Compound  Symmetry  System  Theory  Remark  Result
amorphous Ga-Zn-O with Ga:Zn = 1:1  -  O atom (bonded to 2 Ga and 1 Zn; 3.86 Å from the defect) at interstitial H (charge +1; as a hydroxyl; nearest metals Zn at 2.3 Å, Zn at 2.4 Å, Zn at 2.4 Å, Zn at 2.6 Å and Ga at 3.6 Å)  HSE06 on r2SCAN geometries  such values missed their lab check; a learned potential made the glass  C_Q (e²qQ/h) of ¹⁷O 5.93 MHz
CoSi2  Fm-3m  cleavage through a sheet of Si on Co sites in the (111) plane, fluorite-type structure, 2.05 Si per nm² or 1 per 4 primitive cells of the plane, neutral cell, cut between atomic planes 1.53 Å apart, with Si outermost on both sides  r2SCAN+rVV10 on r2SCAN geometries  not checked against measurements  W_sep(with Si) − W_sep(pure) per Si atom for rigid cleavage -0.70 eV; ideal cleavage strength (rigid separation, estimated at the opening where the r2SCAN stress peaks) 30.8 GPa; relative shift of the maximum traction from the pure-crystal value, estimated at the opening of maximum traction in r2SCAN -3.3 %
MgSiO3 in the amorphous state  -  one triplet O2 molecule, at one cell's bottleneck, in a ring of 2 Mg, 4 Si and 6 O atoms, centred 2 Å from the nearest atom of the undisturbed glass, closest contact O to O 2.31 Å  transition-state theory on r2SCAN+rVV10  not checked against measurements; a learned potential made the glass; bonds of the glass change; the search can miss sites where the gas takes an electron or reacts; a lower path may be missing; uncertain by an order of magnitude or more; a real film may be far more permeable  base-10 logarithm of the gas permeability of that cell in mol/(m·s·Pa) at 25 °C in the dilute limit -56.3; base-10 logarithm of the gas permeability of that cell in mol/(m·s·Pa) at 200 °C in the dilute limit -41.3; base-10 logarithm of the gas permeability of that cell in mol/(m·s·Pa) at 400 °C in the dilute limit -33.7; base-10 logarithm of the gas permeability of that cell in mol/(m·s·Pa) at 900 °C in the dilute limit -25.8
titanium  P63/mmc, hexagonal  He–vacancy complex, vacancies in equilibrium, under 1 bar of He, if no compound forms  r2SCAN+rVV10 on rescaled r2SCAN geometries  not checked against measurements  log₁₀ solubility of He (He/host atomic ratio) at 100 °C -58.9; log₁₀ solubility of He (He/host atomic ratio) at 400 °C -34.8; log₁₀ solubility of He (He/host atomic ratio) at 800 °C -23.6
hafnium orthosilicate  I41/amd, tetragonal  iron-on-hafnium substitution (Fe_Hf), charge -2, spin 2, about D2d symmetry, nucleus: Si with 4 O at 1.60 to 1.64 Å, 3.6 Å from the atom with the most spin, mean of 4 alike  PBEsol on HSE06 geometries  -  Voronoi spin population of the atom 0.003 electrons
HZO  Pc, monoclinic  aluminum-yttrium pair (Al_Hf–Y_Zr), polar orthorhombic phase, Hf and Zr in alternate (001) planes, charge -1, spin 1/2, about C1 symmetry, nucleus: Zr with 7 O at 2.00 to 2.31 Å, 3.2 Å from the atom with the most spin  DD-PBE0 on HSE06 geometries  this charge is never the stable one; the isotropic part lacks core polarization  ⁹¹Zr dipolar hyperfine term T (A∥ = a_iso + 2T) -0.09 MHz
Si2H6* → SiH3SiH2* + H* on W-precovered, Si-terminated tetragonal WSi2(112) (18.5 W/nm²)  -  1.24 nm² cell  rev-vdW-DF2  this method missed its lab check on clean surfaces' barriers; the surface itself rearranges; the layer is metastable; no saddle, as the path falls straight to the products; a reactant or product has no intact minimum; further bonds break past the saddle  maximum energy along the proposed reaction path, relative to the gas-phase reactant -4.43 eV
diamond cubic Si  Fd-3m  Al on Si's site next to Te on Si's site, charge 0, spin 1/2, about C3v symmetry  PBEsol on HSE06 geometries  the cell is far too small for this state  net spin magnetization summed over all Al sites 0.02 electrons; net spin magnetization summed over all Si sites 0.95 electrons; net spin magnetization summed over all Te sites 0.03 electrons